According to PET-OMat-S (machine-learned potential), Pt₇Sn₃(100) surface (space group C2/m) (d_slab = 22.8 Å) has a surface energy of 0.78 J/m2.
According to HSE12, the (11-20) surface of HgSnBi2 (space group R-3m) (8.8 Å film) (remark: doubtful: it includes the strain energy of another functional's geometry) has a surface energy of 0.31 J/m2.
According to DFT-HSE06, the (001) surface of LaScIn (space group P4/nmm) (7.8 Å film) (remark: doubtful: it includes the strain energy of another functional's geometry) has a surface energy of 0.55 J/m2.
At the DFT-HSE06 level, the (110) surface of Mg5PdCu4 (space group P4/mmm) (8.8 Å film) (remark: doubtful: it includes the strain energy of another functional's geometry) shows a surface energy of 1.04 J/m2.
At the DFT-HSE06 level, In₂Ti(100) surface (space group Cmmm) (d_slab = 6.3 Å) (remark: doubtful: it includes the strain energy of another functional's geometry) shows a surface energy of 1.07 J/m2.
At the DFT-r2SCAN level, CuLaS₂(100) surface (space group Pnma) (d_slab = 7.2 Å) shows a surface energy of 0.55 J/m2.
According to PET-OMat-S (machine-learned potential), FeMnSi₂(100) surface (space group P2₁) (d_slab = 13.3 Å) has a surface energy of 2.13 J/m2.
According to BEEF-vdW, the (001) surface of AgS2 (space group Pa-3) (6.1 Å film) (remark: doubtful: it includes the strain energy of another functional's geometry) has a surface energy of 0.27 J/m2.
At the DFT (LDA) level, the (11-20) surface of SrPbSe2 (space group R-3m) (6.5 Å film) (remark: doubtful: it includes the strain energy of another functional's geometry) shows a surface energy of 0.85 J/m2.
At the r2SCAN+D4 level, BaBeHP(112̄0) surface (space group P3m1) (d_slab = 6.0 Å) shows a surface energy of 0.69 J/m2.
At the DFT-PBEsol level, BaCaGa(101) surface (space group P4/nmm) (d_slab = 12.9 Å) shows a surface energy of 0.54 J/m2.
At the DFT-PBEsol level, SSe₄Sr₅(100) surface (space group I4/mmm) (d_slab = 4.4 Å) shows a surface energy of 0.68 J/m2.
At the DFT-r2SCAN level, Ba₂CaSr(110) surface (space group F4̄3m) (d_slab = 9.9 Å) shows a surface energy of 0.38 J/m2.
According to MS-PBEl, the (100) surface of Pt2CuGa (space group I4/mmm) (6.0 Å film) (remark: doubtful: it includes the strain energy of another functional's geometry) has a surface energy of 1.80 J/m2.
At the DFT-HSE06 level, the (100) surface of MoAlSb (space group I4mm) (3.4 Å film) (remark: doubtful: it includes the strain energy of another functional's geometry) shows a surface energy of 1.81 J/m2.
According to vdW-DF2, the (100) surface of CoNiInSb (space group P21) (14.6 Å film) (remark: doubtful: it includes the strain energy of another functional's geometry) has a surface energy of -0.16 J/m2.
According to PET-OMat-S (machine-learned potential), the (11-20) surface of Pb3Sn2STe4 (space group R3m) (8.9 Å film) has a surface energy of 0.17 J/m2.
At the PET-MAD-S 1.6 (machine-learned potential) level, AgF₂(010) surface (space group Pbcn) (d_slab = 5.3 Å) shows a surface energy of 0.82 J/m2.
According to DFT (LDA), the (10-10) surface of Mg3Ir2RhIn3 (space group P-62m) (6.6 Å film) (remark: doubtful: it includes the strain energy of another functional's geometry) has a surface energy of 1.55 J/m2.
At the DFT-r2SCAN level, Al₉Nb₂Ta(100) surface (space group C2/m) (d_slab = 12.8 Å) shows a surface energy of 2.43 J/m2.
According to HSE12s, In₄ScY₃(110) surface (space group P4/mmm) (d_slab = 5.1 Å) (remark: doubtful: it includes the strain energy of another functional's geometry) has a surface energy of 0.95 J/m2.
At the DFT-r2SCAN level, AgNO₃(001) surface (space group P2₁2₁2) (d_slab = 5.1 Å) shows a surface energy of 0.25 J/m2.
According to HSE12s, the (110) surface of CrZn4 (space group I4/m) (4.2 Å film) (remark: doubtful: it includes the strain energy of another functional's geometry) has a surface energy of 1.00 J/m2.
At the DFT-PBEsol level, CoMgSc₂(110) surface (space group P4/mmm) (d_slab = 6.6 Å) shows a surface energy of 1.26 J/m2.